DFT results

formula; space group; system; functional; result
rhombohedral ordered Sc₀.₂₅Al₀.₇₅N; R3m; -0.75% (0001) biaxial strain; r2SCAN meta-GGA; calculated band gap 3.48 eV
InAlGa2As4; Cm; -; r2SCAN meta-GGA; energy of mixing from InAl3As4 and InGa3As4 in the Cm structure 1.716 meV/atom